Q: What does r2SCAN give for Ba6CuAu3 [P21/m]?
A: The occupation n_5p per Ba atom is 6.0, the barium 5p band centre (filled states only, Fermi level at zero) is -14.55 eV, the occupation n_3d per Cu atom is 9.9, the copper 3d band centre (filled states only, Fermi level at zero) is -2.71 eV, the occupation n_5d per Au atom is 9.8 and the gold 5d band centre (filled states only, Fermi level at zero) is -4.78 eV.

Task: estimate the r2SCAN result for Y2PtGa3 [Fmmm].
Answer: occupation n_4p per Ga atom 2.3 and gallium 4p band centre (filled states only, Fermi level at zero) -2.83 eV

Q: What does r²SCAN+rVV10 give for LiBa2AlS4 [P21/m]?
A: The occupation n_5p per Ba atom is 6.0, the barium 5p band centre (filled states only, valence band top at zero) is -11.81 eV, the occupation n_3p per Al atom is 1.7, the occupation n_3p per S atom is 5.2 and the sulfur 3p band centre (filled states only, valence band top at zero) is -1.54 eV.

Q: What does r2SCAN give for AgAsF6 [Fm-3m]?
A: The occupation n_2p per F atom is 5.6 and the fluorine 2p band centre (filled states only, valence band top at zero) is -4.28 eV.

Q: What does r2SCAN give for Ba2AuZn3In4 [P-4m2]?
A: The occupation n_5s per In atom is 1.5, the indium 5s band centre (filled states only, Fermi level at zero) is -5.35 eV, the occupation n_5p per In atom is 2.8 and the indium 5p band centre (filled states only, Fermi level at zero) is -2.26 eV.

Task: estimate the r2SCAN result for CaScAgSn [F-43m].
Answer: occupation n_5p per Sn atom 3.8 and tin 5p band centre (filled states only, Fermi level at zero) -2.50 eV

Q: What does r2SCAN give for Sc4PdAl [F-43m]?
A: The occupation n_3d per Sc atom is 1.8, the scandium 3d band centre (filled states only, Fermi level at zero) is -1.33 eV, the occupation n_4d per Pd atom is 9.2, the palladium 4d band centre (filled states only, Fermi level at zero) is -3.98 eV, the occupation n_3p per Al atom is 2.7 and the aluminum 3p band centre (filled states only, Fermi level at zero) is -2.32 eV.

Task: estimate the r2SCAN result for LaNi2Al9 [I41/amd].
Answer: occupation n_3p per Al atom 2.2 and aluminum 3p band centre (filled states only, Fermi level at zero) -4.30 eV